Simulation summary

With PET-OMat-S (machine-learned potential), we obtain for the (110) surface of Fe2Co3Al in P4/mmm (4.0 Å film) a surface energy of 2.15 J/m2. With DFT (r2SCAN), we obtain for the monoclinic ZrO2 (010) surface (slab thickness = 7.9 Å) a surface energy of 2.57 J/m2. When ZrO2 (monoclinic, P21/c) is measured, the mean surface energy is 2.9 J/m² (surface enthalpy, hydrated surface, averaged over facets, calorimetry on nanoparticles). With DFT (PBE), we obtain for the rhombohedral BeGePAs (11-20) surface in R3m, No. 160 (slab thickness = 5.7 Å) a surface energy of 0.79 J/m2. With PET-OMat-S (machine-learned potential), we obtain for the alpha-Sr2CrO4 (001) surface (slab thickness = 12.7 Å) a surface energy of 0.52 J/m2. With DFT (PBE), we obtain for the rock-salt ZrN (110) surface (slab thickness = 8.1 Å) a surface energy of 2.61 J/m2. With DFT (PBEsol), we obtain for the (11-20) surface of Ru2NiCu in R-3m (6.5 Å film) a surface energy of 2.70 J/m2. Calculations on the (11-20) surface of NiCo2Ge2 in P3m1 (3.8 Å film) with PET-OMat-S (machine-learned potential) yield a surface energy of 1.26 J/m2. With DFT (LDA), we obtain for the rhombohedral ordered ZnS0.5Se0.5 (11-20) surface in R3m, No. 160 (slab thickness = 5.8 Å) (remark: doubtful: it includes the strain energy of another functional's geometry) a surface energy of 0.60 J/m2.